Computed values

According to r²SCAN + SOC, electron transport in Zn2Ge2As3P (space group C2) (remark: The undoped crystal's own electrons and holes change the coefficient by 10 μV/K or more up to 10¹⁸ per cm³ at 900 K, and the second set's often at heavier doping and lower temperature too. Those values hang on the gap, and on giving electrons and holes the same relaxation time. r2SCAN usually makes a gap too narrow. HSE06 gives these bands a gap of 1.30 eV) has a thermoelectric power (TEP) at 300 K with doping of 1e+18 per cubic centimetre of -237 μV/K, a thermoelectric power (TEP) at 300 K with doping of 1e+19 per cubic centimetre of -164 μV/K, a thermoelectric power (TEP) at 300 K with doping of 1e+20 per cubic centimetre of -93 μV/K and a thermoelectric power (TEP) at 300 K with doping of 1e+21 per cubic centimetre of -40 μV/K. According to r²SCAN + SOC, holes in Ga2TeSe2 (space group Cc) has a thermoelectric power (TEP) at 300 K with doping of 1e+18 per cubic centimetre of 470 μV/K, a thermoelectric power (TEP) at 300 K with doping of 1e+19 per cubic centimetre of 278 μV/K, a thermoelectric power (TEP) at 300 K with doping of 1e+20 per cubic centimetre of 120 μV/K and a thermoelectric power (TEP) at 300 K with doping of 1e+21 per cubic centimetre of 42 μV/K. According to HSE06 + SOC, free holes in chalcopyrite GaInP2 has a thermoelectric power (TEP) at 300 K with doping of 1e+18 per cubic centimetre of 502 μV/K, a thermoelectric power (TEP) at 300 K with doping of 1e+19 per cubic centimetre of 308 μV/K, a thermoelectric power (TEP) at 300 K with doping of 1e+20 per cubic centimetre of 145 μV/K and a thermoelectric power (TEP) at 300 K with doping of 1e+21 per cubic centimetre of 45 μV/K. According to HSE06 + SOC, electrons in Ca2CdP2 (space group Cmc21) has a thermoelectric power (TEP) at 300 K with doping of 1e+18 per cubic centimetre of -465 μV/K, a thermoelectric power (TEP) at 300 K with doping of 1e+19 per cubic centimetre of -274 μV/K, a thermoelectric power (TEP) at 300 K with doping of 1e+20 per cubic centimetre of -125 μV/K and a thermoelectric power (TEP) at 300 K with doping of 1e+21 per cubic centimetre of -40 μV/K. At the HSE06 + SOC level, electron transport in YSbF8 (space group P2_1/m) shows a thermoelectric power (TEP) at 300 K with doping of 1e+18 per cubic centimetre of -477 μV/K, a thermoelectric power (TEP) at 300 K with doping of 1e+19 per cubic centimetre of -282 μV/K, a thermoelectric power (TEP) at 300 K with doping of 1e+20 per cubic centimetre of -112 μV/K and a thermoelectric power (TEP) at 300 K with doping of 1e+21 per cubic centimetre of -29 μV/K. At the r²SCAN + SOC level, free holes in iron ruthenium phosphide FeRuP4 (space group P2/m) (remark: The undoped crystal's own electrons and holes change the coefficient by 10 μV/K or more up to 10¹⁹ per cm³ at 600 K and up to 10²⁰ at 900 K, and the second set's often at heavier doping and lower temperature too. Those values hang on the gap, and on giving electrons and holes the same relaxation time. r2SCAN usually makes a gap too narrow. HSE06 gives these bands a gap of 1.11 eV) shows a thermoelectric power (TEP) at 300 K with doping of 1e+18 per cubic centimetre of 587 μV/K, a thermoelectric power (TEP) at 300 K with doping of 1e+19 per cubic centimetre of 391 μV/K, a thermoelectric power (TEP) at 300 K with doping of 1e+20 per cubic centimetre of 214 μV/K and a thermoelectric power (TEP) at 300 K with doping of 1e+21 per cubic centimetre of 85 μV/K. At the HSE06 + SOC level, electron transport in lead zirconium oxide PbZrO3 (space group Amm2) shows a thermoelectric power (TEP) at 300 K with doping of 1e+18 per cubic centimetre of -438 μV/K, a thermoelectric power (TEP) at 300 K with doping of 1e+19 per cubic centimetre of -244 μV/K, a thermoelectric power (TEP) at 300 K with doping of 1e+20 per cubic centimetre of -84 μV/K and a thermoelectric power (TEP) at 300 K with doping of 1e+21 per cubic centimetre of -22 μV/K. At the r²SCAN + SOC level, electron transport in Sc2TeS2 (space group Immm) (remark: The undoped crystal's own electrons and holes change the coefficient by 10 μV/K or more up to 10¹⁸ per cm³ at 900 K, and the second set's often at heavier doping and lower temperature too. Those values hang on the gap, and on giving electrons and holes the same relaxation time. r2SCAN usually makes a gap too narrow. HSE06 gives these bands a gap of 1.43 eV) shows a thermoelectric power (TEP) at 300 K with doping of 1e+18 per cubic centimetre of -507 μV/K, a thermoelectric power (TEP) at 300 K with doping of 1e+19 per cubic centimetre of -311 μV/K, a thermoelectric power (TEP) at 300 K with doping of 1e+20 per cubic centimetre of -135 μV/K and a thermoelectric power (TEP) at 300 K with doping of 1e+21 per cubic centimetre of -53 μV/K.